Task: estimate the r²SCAN+rVV10 result for a 5-atom Co cluster on bare rutile TiO2(110) (lowest form found, unreacted with the surface) (remark: this method missed its lab check; depends on the slab's thickness; the reference is hcp Co, though this method puts fcc lower).
Answer: energy per metal atom referenced to the bulk phase of the metal 1.55 eV

Task: estimate the r²SCAN+rVV10 result for an adsorbed titanium cluster of 4 atoms on clean monoclinic HfO2(-111) (lowest-energy geometry found, no chemical reaction with the support) (remark: this method missed its lab check).
Answer: energy per metal atom referenced to the bulk phase of the metal 1.26 eV and average energy per atom needed to remove all atoms of the cluster from the surface to vacuum as free atoms 3.62 eV

Task: estimate the DFT (PBEsol) result for a 6-atom Zn cluster on the bare InP(110) surface (lowest-energy geometry found, no chemical reaction with the support) (remark: the same calculation in r2SCAN+rVV10 missed its lab check).
Answer: energy per metal atom referenced to the bulk phase of the metal 0.48 eV, average energy per atom needed to remove all atoms of the cluster from the surface to vacuum as free atoms 1.10 eV, binding energy relative to separate adsorbed clusters of 4 and 2 atoms (positive if bound) 0.55 eV and binding energy relative to separate adsorbed clusters of 3 and 3 atoms (positive if bound) -0.13 eV

Q: What does r²SCAN+rVV10 give for a 3-atom Pd cluster on monolayer 1T-HfS2 (lowest form found, unreacted with the surface) (remark: this method missed its lab check; this method wrongly makes the bulk metal magnetic)?
A: The energy per metal atom referenced to the bulk phase of the metal is 0.95 eV.

Task: estimate the r²SCAN+rVV10 result for a 5-atom Co cluster on bare α-MoO3(010) (lowest form found, unreacted with the surface) (remark: this method missed its lab check; an atom lies within the surface; the flat form isn't level; the reference is hcp Co, though this method puts fcc lower).
Answer: energy per metal atom referenced to the bulk phase of the metal 1.00 eV

Task: estimate the rev-vdW-DF2 result for Co_5/ML-MoTe2 (ML = monolayer) (lowest-energy geometry found, no chemical reaction with the support) (remark: the same calculation in r2SCAN+rVV10 missed its lab check; an atom lies within the surface; rests on an intact structure that is metastable against reacting with the surface).
Answer: energy per metal atom referenced to the bulk phase of the metal 1.90 eV and average energy per atom needed to remove all atoms of the cluster from the surface to vacuum as free atoms 3.27 eV

Task: estimate the RPBE result for a 2-atom Pd cluster on TiN(111) terminated by a complete O layer at the positions of the next N layer (lowest-energy geometry found, no chemical reaction with the support) (remark: the same calculation in r2SCAN+rVV10 missed its lab check; this method wrongly makes the bulk metal magnetic; an idealized termination).
Answer: energy per metal atom referenced to the bulk phase of the metal 2.11 eV